First-principles data

DFT-HSE06 predicts that a Si dangling bond (backed by two Si and one Ge, a model of the Pb1 centre) near the interface of SiO$_2$ on pseudomorphic Si$_{0.75}$Ge$_{0.25}$(001) with the in-plane lattice constant of Si (d$_{int}$ = 1.0 Å (in Si$_{0.75}$Ge$_{0.25}$, from interface #1)) (remark: one site in one model; one charge is only metastable; this method failed its lab check on Si and SiC) has an ε(+1/0) − E$_{VBM}$, Si$_{0.75}$Ge$_{0.25}$ of -0.12 eV, a trap depth below the Si$_{0.75}$Ge$_{0.25}$ conduction band edge, +1/0 transition of 1.03 eV, a (+1/0) charge transition level above the VBM of amorphous SiO$_2$ of 3.62 eV and a CTL (+1/0) depth below the a-SiO$_2$ CBM of 3.85 eV. DFT-r2SCAN predicts that P on Si's site with added H near the interface of HfO2/SiO2 on Si0.75Ge0.25(001) strained to Si (3.1 Å deep in Si$_{0.75}$Ge$_{0.25}$, from interface 1 at its top (001) face bordering SiO$_2$) (remark: one site in one model; one charge is only metastable; the passivant doesn't stay bonded at the defect; the same calculation in HSE06 missed its lab check) has an ε(+2/0) − E$_{VBM}$, Si$_{0.75}$Ge$_{0.25}$ of -0.36 eV. DFT-r2SCAN gives interstitial H near the interface of pseudomorphic Si0.75Ge0.25 on Si(001) (1.3 Å into the Si0.75Ge0.25 from interface 1, bonded to 2 Si at charge +1, bonded to 1 Si at charge -1) (remark: one site in one model; a metastable level in HSE06; the same calculation in HSE06 missed its lab check) an ε(0/-1) − E$_{VBM}$, Si$_{0.75}$Ge$_{0.25}$ of 0.21 eV.